Crystal  Space group  System  Theory  Remark  Result
C interstitial at the asymmetric 64° (8 9̄ 1 12)/(3 2 5̄ 1̄8) grain boundary in hcp Ru  -  MLIP stability rank 2/106 (rank 1 most stable), solute coverage 0.8 atoms/nm²  LAK + Landauer transport  the same calculation in r2SCAN missed its lab check on pure metals' clean boundaries  change in specific resistance relative to the clean grain boundary 0.019 fΩ m²; areal resistance 0.717 fΩ m²; mean probability of electron backscattering into the (8 9̄ 1 12) grain for incidence from that grain 54.5 %; mean probability of electron backscattering into the (3 2 5̄ 1̄8) grain for incidence from that grain 56.4 %; G/A (Landauer) 0.7724 ×10¹⁵ S/m²
the aqueous cleavage of the B-F bond of [B(OH)3-F]⁻ by water  -  3 further explicit waters, in pure water, dissociative path  PBE0-D3(BJ)/SMD//B3LYP-D4  this method missed its lab check; the change with temperature is unreliable  log10 of the Eyring rate constant per bond (s⁻¹) in pure water at 80 °C 6.0; log10 of the Eyring rate constant per bond (s⁻¹) in pure water at 160 °C 5.8
carbon (C)  Fd3̄m  brittle cleavage parallel to the (110) crystallographic plane, bulk interplanar distance at the cut d = 1.26 Å  r²SCAN+rVV10 on r²SCAN geometries  not checked against measurements  Griffith work of fracture after relaxation in a 1×1 in-plane cell (both fracture surfaces together) 11.99 J m-2; unrelaxed work of separation (both surfaces combined) 14.76 J m-2; critical stress σ_c for rigid cleavage, estimated at the r²SCAN peak-stress opening 132.2 GPa
aluminum nitride (AlN)  P6₃mc  ordered Sc-for-Al substitution (1 per 4 Al sites), wurtzite, charge-neutral Al₃ScN₄ supercell, space group P3m1, Sc occupying entire (0001) planes  PBEsol  -  average lattice parameter a referred to the host unit cell 3.200 angstrom; mean cell parameter c, normalised to the host cell 5.120 angstrom
zinc-blende gallium(III) arsenide  -  substitutional S on the As site (S_As), charge state +1, free-carrier scattering neglected, defect concentration 1 × 10²⁰ cm⁻³  r²SCAN + T-matrix and Boltzmann transport  this method missed its lab check on dopants that give free carriers  average defect scattering rate of 0.5 THz phonons from mass contrast alone 0.0040 ns⁻¹; average defect scattering rate of 1 THz phonons from mass contrast alone 0.070 ns⁻¹; average defect scattering rate of 1.5 THz phonons from mass contrast alone 0.44 ns⁻¹; average defect scattering rate of 2 THz phonons from mass contrast alone 2.5 ns⁻¹; average defect scattering rate of 3 THz phonons from mass contrast alone 9.8 ns⁻¹; average defect scattering rate of 4 THz phonons from mass contrast alone 3.2 ns⁻¹
bridged organosilica glass (SiCOH) with 25% CH₂ and 75% O bridges (simulated as Si₃₂C₁₆O₄₈H₃₂)  -  reaction Si-O + H2 → Si-H + H-O of one molecule with one Si-O bond, in the final state after cleaving one typical 1.62 Å bond of a 138° Si–O–Si bridge, attacked Si center with 3 O and 1 C ligands, leaving O linked to 2 Si  r²SCAN+rVV10  the glass is a bond-switching model  Si–O distance (attacked atom to leaving atom) 2.43 angstrom; distance from the molecule-derived attacking H to the attacked Si site 1.47 angstrom; distance between the attacking H of the molecule and the transferred H 1.92 angstrom; O···H distance (leaving atom to transferred atom) 0.98 angstrom
the gas-phase dissociative ionization e⁻ + SnH2(OMe) → SnH(OMe)⁺ + H + 2 e⁻  -  -  CCSD(T)//ωB97X-D3(BJ)  not checked against measurements  minimum energy thermochemically required for the reaction at 0 K 10.09 eV
amorphous Al₂O₃ surface bearing 7.2 OH groups per nm²  -  reaction O-H* + HfCl4 → O-HfCl3* + HCl at a full inhibitor layer of aniline (bound by aniline + OH* → C6H6N* + H2O; 4.5 per nm²), less one molecule per cell,, surface cell area 1.11 nm², p = 10 Pa  transition-state theory on ωB97M-V//r²SCAN+rVV10  not checked against measurements; a higher saddle may lie on the way; from a constrained structure, not a true saddle; one patch of a glass that a learned potential made; the slab has a lower form; with estimated vibrations  Arrhenius activation energy referenced to the adsorbed state at 250 °C 1.06 eV; log10[k(250 °C)/s⁻¹] for the adsorbed precursor state reacting 2.9; log10 of the reaction probability at 250 °C 0.0
baddeleyite-type hafnium dioxide  -  substitutional Mg on the Hf site (Mg_Hf), μ_tot(q = +1) = 1 μB, μ_tot(q = 0) = 0 μB  HSE06  the same atoms are lower as another defect; the host also self-traps holes; such energies were too low in their lab check  E_abs for hole photoemission to the valence band from q = +1 (vertical) 2.10 eV
AlN (wurtzite), Sc content 33.3% of cation sites  -  Al₃₂Sc₁₆N₄₈ SQS (one configuration), (0001) film strained biaxially by 0%, homogeneous +P to -P or reverse switching through the layered hexagonal structure  PBEsol  -  switched charge density along c divided by two (P_s) 108.4 μC/cm²
4H-SiC  P63mc  Ta on C's site, 4H polytype, quasi-cubic (k) C site, charge +1, Ta relaxed off the site, no free-carrier scattering, 1e20 defects/cm³  HSE06 (partly with r²SCAN force constants) + T-matrix and Boltzmann transport  the same calculation in r2SCAN missed its lab check on dopants that give free carriers; from a small supercell, whose images affect the defect strongly  average defect scattering rate of 2 THz phonons from mass contrast alone 4.1 ns⁻¹; average defect scattering rate of 3 THz phonons from mass contrast alone 49 ns⁻¹; average defect scattering rate of 4 THz phonons from mass contrast alone 660 ns⁻¹; average defect scattering rate of 6 THz phonons from mass contrast alone 150 ns⁻¹; average defect scattering rate of 8 THz phonons from mass contrast alone 64 ns⁻¹; average defect scattering rate of 12 THz phonons from mass contrast alone 80 ns⁻¹
Ga(NMe2)3 adsorbed on hydroxylated wurtzite ZnO(0001), with 5.6 bridging OH per nm²  -  molecular adsorption, coverage 0.92 nm⁻²  r²SCAN+rVV10  not checked against measurements; the slab has an unscreened polarization field; counts from the monomer, though the vapour can be largely dimers; a bond of the surface opens  ΔE_ads (negative means binding) -3.71 eV
bare Rh(111)  -  O atom (bonded to C; one of 2 alike) of intact adsorbed CoCp(CO)2, coverage 1.01 per nm²  r²SCAN+rVV10  at best metastable, as a reacted form is lower  length of the O–C bond 1.18 angstrom; vertical distance above the highest heavy atom of the adsorbate-free surface 2.9 angstrom
second intermediate species in Si–N bond rupture via H₃PO₄ attack on Si(NH₂)F₂-N(SiH₃)₂ (a molecular model of silicon nitride) in water  -  3 further explicit waters, etchant at 1 mol/L, associative path; at this point: adduct  B3LYP-D4/C-PCM  -  Si-N bond distance (bond to the leaving group) 1.723 angstrom; Si-O bond length (entering group) 1.680 angstrom; angle of the new bond relative to the bond to the leaving group 123 °
In impurity in the Σ5 (001) twist GB of fcc Cu  -  lowest-energy site, one solute atom per 0.64 nm²  r2SCAN  -  nearest Cu neighbour distance from the In solute 2.68 angstrom; QTAIM charge of the In solute 0.44 e; V_Vor(In solute) 14.2 Å³
4-layer WSe₂ nanosheet with mixed stacking (AbA BcB CbC BaB)  -  sites labeled bottom to top, uppercase for anions and lowercase for cations  r²SCAN+rVV10  not checked against measurements  interlayer binding energy per interface 22.03 meV Å⁻²; electrostatic potential jump from the vacuum below to the vacuum above -96.1 mV; out-of-plane 2D polarisation (positive upwards) -0.851 pC/m
vanadium-for-hafnium substitution in an isolated 1T-phase HfS₂ monolayer  -  -  rev-vdW-DF2  a lower bound, as the guest's own compounds aren't counted; not checked against measurements  E^f(q = 0) at the Hf-rich limit, V chemical potential set by bulk bcc V 2.90 eV; E^f(q = 0) at the S-rich limit, V chemical potential set by bulk bcc V -1.82 eV
isolated S⁰–Xe⁰ atom pair  -  lowest state identified, spin-unrestricted SCF  scalar-relativistic LDA  unlike r2SCAN's  difference between the numbers of majority- and minority-spin electrons at 2.6 Å 0.00
tantalum disilicide (TaSi₂)  P6₂22  substrate-free layer, 0.44 nm thick, parallel to the (0001) plane, 2 ML, T = 300 K, I ∥ [101̄0]  r2SCAN  not checked against measurements  conductance per unit width in the ballistic limit 4.74 G₀/nm; ballistic electrical conductance divided by cross-section area 0.840 ×10¹⁵ S/m²; ballistic conductance per unit area normalised by its bulk value 2.36; conductivity relative to bulk at the same constant relaxation time 2.95
zinc-blende gallium(III) phosphide  F4̄3m  substitutional B on the P site (B_P), q = -2, no scattering by free electrons or holes  PBEsol (partly with r²SCAN force constants) + T-matrix and Boltzmann transport  the same calculation in r2SCAN missed its lab check on dopants that give free carriers; the defect's scattering is probably a little low  defect density threshold for 10% suppression of κ_ph at T = 300 K 2.9e+19 per cm³; defect density threshold for 50% suppression of κ_ph at T = 300 K 4.8e+20 per cm³
H–N bond cleavage in adsorbed NH, leaving H* and N*, on θ-CuAl₂(001) with Al termination  -  -  optB88-vdW//rev-vdW-DF2  the same calculation in rev-vdW-DF2 missed its lab check  barrier height from the adsorbed reactant to the transition state 1.76 eV
CH₃NHCH₂CH₂N(CH₃)CH₃ on Si-terminated CoSi₂(111)  -  -  rev-vdW-DF2  this method missed its lab check on binding energies  ΔG_ads (harmonic approximation, 200 °C, 10 Pa) -0.16 eV; ΔG_ads (harmonic approximation, 300 °C, 10 Pa) 0.15 eV; ΔG_ads (harmonic approximation, 400 °C, 10 Pa) 0.47 eV
gas-phase DEA channel AlF(OH)₂ + e⁻ → AlF(OH) + OH⁻  -  -  r²SCAN-D4//ωB97X-D3(BJ)  not checked against measurements  minimum energy thermochemically required for the reaction at 0 K 3.65 eV
P-4m2 Si₃Ge with 6.25% of the Ge atoms replaced by P (7.5×10²⁰ cm⁻³)  -  chemically ordered alloy, periodic neutral impurities, r2SCAN lattice of the undoped host, spin-orbit coupling neglected  HSE06 on r²SCAN geometries  not checked against measurements  Fermi velocity relative to that of the undoped band, corrected for supercell zone folding 1; spectral weight of the unfolded band at the Fermi surface 96 %; P band character at E_F 3.8 %; projected weight of the undoped band on the atom to be replaced, at the Fermi surface 1.7 %